DFT results

Task: estimate the r2SCAN result for RhIr2Al4 (space group R-3m) (on the lattice of RhCo2Al4).
Answer: density of states within about 0.2 eV of the Fermi level 0.363 states/eV per atom

Q: What does HSE06 give for NiRh₃Ca₂ (space group R3̄m) (-1% uniaxial strain parallel to [11̄00])?
A: The density of states within about 0.2 eV of the Fermi level is 0.572 states/eV per atom, the energy relative to the unstrained cell is 0.767 meV/atom and the uniaxial stress, positive in tension is -1.489 GPa.

Task: estimate the PBEsol result for SnCu₄Mg (space group F4̄3m) (biaxial ε∥ = +1%, (001) plane).
Answer: density of states within about 0.2 eV of the Fermi level 0.154 states/eV per atom, energy relative to the unstrained cell 1.717 meV/atom and mean in-plane stress, positive in tension 1.919 GPa

Task: estimate the r2SCAN result for GaNiGe (space group P4/nmm).
Answer: density of states within about 0.2 eV of the Fermi level 0.348 states/eV per atom, Drude plasma energy (mean over directions) 5.595 eV, Drude plasma energy (in the basal plane) 6.077 eV, Drude plasma energy (along c) 4.481 eV, resistivity times mean free path, ρλ (mean over directions) 11.60 10⁻¹⁶ Ω m² and resistivity times mean free path, ρλ (in the basal plane) 10.06 10⁻¹⁶ Ω m²

Q: What does LDA give for WNb (space group Fd3̄m)?
A: The density of states within about 0.2 eV of the Fermi level is 0.579 states/eV per atom and the mean Fermi velocity is 8.159 10⁵ m/s.

Q: What does LDA give for cadmium silicon arsenide (space group P4̄m2)?
A: The density of states within about 0.2 eV of the Fermi level is 0.142 states/eV per atom.

Task: estimate the r2SCAN result for RhNiMg₄ (space group Cmmm) (biaxial ε∥ = -1%, (010) plane).
Answer: density of states within about 0.2 eV of the Fermi level 0.357 states/eV per atom, energy relative to the unstrained cell 1.321 meV/atom and mean in-plane stress, positive in tension -1.280 GPa

Task: estimate the TPSS result for Ni₃Sb (space group Pm3̄m).
Answer: density of states within about 0.2 eV of the Fermi level 0.883 states/eV per atom and mean Fermi velocity 2.771 10⁵ m/s

Task: estimate the HSE06 result for Sc3Pb (space group P63/mmc) (remark: doubtful: the k-mesh, or the interpolation on it, may be too coarse).
Answer: density of states within about 0.2 eV of the Fermi level 1.176 states/eV per atom

Q: What does r2SCAN give for LaSc3 (space group Cmmm)?
A: The density of states within about 0.2 eV of the Fermi level is 1.482 states/eV per atom, the shear modulus (Hill average) is 25.42 GPa, the Young's modulus (Hill average) is 63.43 GPa, the Drude plasma energy (mean over directions) is 3.110 eV, the resistivity times mean free path, ρλ (mean over directions) is 13.19 10⁻¹⁶ Ω m² and the Poisson's ratio (Hill average) is 0.248.

Task: estimate the optB86b-vdW result for FeVSb (space group P6₃/mmc) (under uniaxial strain of +3% in the [11̄00] direction, other dimensions fixed).
Answer: density of states within about 0.2 eV of the Fermi level 1.431 states/eV per atom

Task: estimate the HSE06 result for ZrTaRu2 (space group P4/mmm).
Answer: density of states within about 0.2 eV of the Fermi level 0.602 states/eV per atom and mean Fermi velocity 4.792 10⁵ m/s